First-principles data

We ran PBEsol on HSE06 geometries on a Ta interstitial in baddeleyite-type HfO$_2$ (charge 0, spin 1/2, about C1 symmetry, nucleus: Hf with 7 O at 2.04 to 2.26 Å, 3.78 Å from the atom with the most spin) and found that its ∫(ρ↑ − ρ↓) dV over the atom's Voronoi cell is 0.005 electrons. We ran HSE on an Os interstitial in diamond cubic Si [Fd-3m] (charge +1, spin 1/2, about D2d symmetry, nucleus: Si with 4 Si at 2.36 to 2.40 Å and 1 Os at 2.71 Å, 2.71 Å from the atom with the most spin, mean of 4 alike) (remark: sensitive to the k-mesh) and found that its ∫(ρ↑ − ρ↓) dV over the atom's Voronoi cell is -0.001 electrons, its atomic s spin population ρ$_s$ (PAW sphere) is -0.001 electrons, its p-projected spin magnetization within the atom's PAW sphere is -0.004 electrons and its d contribution to the site's PAW-sphere spin magnetisation is 0.002 electrons. We ran HSE on the complex formed by C-site F and Si-site P in 4H-CSi (4H polytype, charge +1, spin 1/2, on the hexagonal site of Si and the quasi-cubic site of C, about C1 symmetry, nucleus: F with 2 Si at 1.77 Å, part of the defect, 2.58 Å from the atom with the most spin) and found that its ∫(ρ↑ − ρ↓) dV over the atom's Voronoi cell is 0.071 electrons, its atomic s spin population ρ$_s$ (PAW sphere) is 0.004 electrons and its p-projected spin magnetization within the atom's PAW sphere is 0.017 electrons. When Si-site Au in alpha-quartz O$_2$Si (charge 0, spin 1/2, about C1 symmetry, nucleus: Si with 4 O at 1.60 to 1.65 Å, 1.65 Å from the atom with the most spin) is calculated with r²SCAN on HSE06 geometries, the ∫(ρ↑ − ρ↓) dV over the atom's Voronoi cell is -0.003 electrons.